HSE06 + one-dimensional multiphonon theory predicts that Ge incorporated on the P sublattice in indium monophosphide (InP) (net spin moment: 1 μB for charge 0, 0 μB for charge -1) (remark: from an extrapolated curve; near or past the s-wave limit, so it only shows fast capture; such values missed their lab check badly, and real capture can be far faster) has a direct nonradiative multiphonon hole capture cross section at T = 300 K, initial charge state -1 of 2.9e-13 cm², a direct nonradiative multiphonon hole capture cross section at T = 150 K, initial charge state -1 of 3.2e-13 cm², a direct nonradiative multiphonon hole capture cross section at T = 450 K, initial charge state -1 of 2.6e-13 cm², a direct multiphonon rate coefficient for hole capture at T = 300 K into the defect with initial charge q = -1 of 4.1e-06 cm³/s and an E_a of the hole-capture cross-section σ_p(T) around 300 K (initial charge state q = -1) of -0.01 eV.

HISS + one-dimensional multiphonon theory with HSE06 coupling predicts that B incorporated on the Ge sublattice in alpha-quartz germanium(IV) oxide (total spin moment of 2 μB in the +1 charge state and 1 μB in the 0 charge state, with a metastable structure in the +1 charge state) (remark: the same atoms are lower as another defect; from an extrapolated curve; near or past the s-wave limit, so it only shows fast capture; such values missed their lab check badly, and real capture can be far faster) has a direct nonradiative multiphonon hole capture cross section at T = 300 K, initial charge state 0 of 2.7e-15 cm².

DD-r2SCAN + one-dimensional multiphonon theory with HSE06 coupling gives Ti incorporated on the Si sublattice in disilicon dinitride oxide (Si₂N₂O) in No. 36 (net spin moment: 0 μB for charge 0, 1 μB for charge -1) (remark: such values missed their lab check badly, and real capture can be far faster) an electron capture cross section by direct multiphonon emission at 300 K for the defect in charge state 0 of 1.7e-24 cm².

DD-r2SCAN + one-dimensional multiphonon theory with HSE06 coupling predicts that Mo incorporated on the Ti sublattice in rutile titanium(IV) oxide in No. 136 (net spin moment: 1 μB for charge +1, 2 μB for charge 0) (remark: depends on the cell's size; the host also self-traps holes; depends on where the coupling is taken; such values missed their lab check badly, and real capture can be far faster) has a direct nonradiative multiphonon hole capture cross section at T = 300 K, initial charge state 0 of 1e-22 cm².